Computed values

r²SCAN predicts that the (100) surface of VW8 in I4/mmm (14.1 Å film) has an average nearest-neighbor distance ⟨dNN⟩ of 2.646 angstrom, a film thickness t from the outermost nuclear positions of 12.33 angstrom and a shortest interatomic distance of 2.518 angstrom.

HSE predicts that the (100) face of MgCd2S3 in Cmc21 (6.1 Å film) has an average nearest-neighbor distance ⟨dNN⟩ of 2.453 angstrom, a film thickness t from the outermost nuclear positions of 4.205 angstrom and a shortest interatomic distance of 2.446 angstrom.

r²SCAN gives the (100) surface of Zr2IrPtSi2 in Pmn21 (7.8 Å film) an average nearest-neighbor distance ⟨dNN⟩ of 2.495 angstrom, a film thickness t from the outermost nuclear positions of 6.305 angstrom and a shortest interatomic distance of 2.327 angstrom.

r²SCAN gives the (110) face of WPd5Cu4 in P4/mmm (3.9 Å film) an average nearest-neighbor distance ⟨dNN⟩ of 2.539 angstrom, a film thickness t from the outermost nuclear positions of 2.057 angstrom and a shortest interatomic distance of 2.521 angstrom.

r²SCAN gives the (001) face of ullmannite-type IrBiTe (9.8 Å film) an average nearest-neighbor distance ⟨dNN⟩ of 2.624 angstrom, a film thickness t from the outermost nuclear positions of 8.262 angstrom and a shortest interatomic distance of 2.521 angstrom.

GGA-PBEsol gives the (11-20) face of Rh2Co3Ni in P3m1 (5.1 Å film) an average nearest-neighbor distance ⟨dNN⟩ of 2.385 angstrom, a film thickness t from the outermost nuclear positions of 3.969 angstrom and a shortest interatomic distance of 2.324 angstrom.

r²SCAN gives the (0001) face of Au2Ga2Sn in P63/mmc (6.4 Å film) an average nearest-neighbor distance ⟨dNN⟩ of 2.653 angstrom, a film thickness t from the outermost nuclear positions of 4.656 angstrom and a shortest interatomic distance of 2.583 angstrom.

r²SCAN predicts that the (110) surface of CaCuAs in I41md (7.2 Å film) has an average nearest-neighbor distance ⟨dNN⟩ of 2.531 angstrom, a film thickness t from the outermost nuclear positions of 6.135 angstrom and a shortest interatomic distance of 2.273 angstrom.

HSE predicts that the (11-20) face of CsTlZn2Sb2 in P-3m1 (9.0 Å film) has an average nearest-neighbor distance ⟨dNN⟩ of 2.872 angstrom, a film thickness t from the outermost nuclear positions of 8.121 angstrom and a shortest interatomic distance of 2.498 angstrom.

r²SCAN predicts that the (11-20) face of WCuAl in P3112 (8.8 Å film) has an average nearest-neighbor distance ⟨dNN⟩ of 2.568 angstrom, a film thickness t from the outermost nuclear positions of 7.778 angstrom and a shortest interatomic distance of 2.517 angstrom.

r²SCAN predicts that the (100) face of ZrCoGe in P4/nmm (13.3 Å film) has an average nearest-neighbor distance ⟨dNN⟩ of 2.470 angstrom, a film thickness t from the outermost nuclear positions of 11.79 angstrom and a shortest interatomic distance of 2.317 angstrom.

r²SCAN predicts that the (001) face of PbClBr in Pnma (13.7 Å film) has an average nearest-neighbor distance ⟨dNN⟩ of 2.856 angstrom, a film thickness t from the outermost nuclear positions of 13.27 angstrom and a shortest interatomic distance of 2.714 angstrom.

HSE gives the (001) face of roterbärite (CuPdBiSe3) (6.7 Å film) an average nearest-neighbor distance ⟨dNN⟩ of 2.438 angstrom, a film thickness t from the outermost nuclear positions of 4.648 angstrom and a shortest interatomic distance of 2.342 angstrom.

r²SCAN predicts that the (010) face of Sr3RuC4 in C2/m (7.5 Å film) has an average nearest-neighbor distance ⟨dNN⟩ of 1.865 angstrom, a film thickness t from the outermost nuclear positions of 6.666 angstrom and a shortest interatomic distance of 1.279 angstrom.

r²SCAN gives the (110) surface of ScTe in P4/nmm (8.4 Å film) an average nearest-neighbor distance ⟨dNN⟩ of 2.820 angstrom, a film thickness t from the outermost nuclear positions of 6.177 angstrom and a shortest interatomic distance of 2.741 angstrom.

r²SCAN predicts that the (100) face of ZrIrCu in Cmcm (8.4 Å film) has an average nearest-neighbor distance ⟨dNN⟩ of 2.587 angstrom, a film thickness t from the outermost nuclear positions of 6.260 angstrom and a shortest interatomic distance of 2.547 angstrom.